Cu substituting for Rh at the Σ5 (310)[001] symmetric tilt grain boundary in CsCl-type RhAl, one solute atom per 0.84 nm² / RPBE (remark: not checked against measurements) / ΔE_seg for the lowest-energy segregation site, bulk RhAl substitutional reference (negative = attractive): -1.00 eV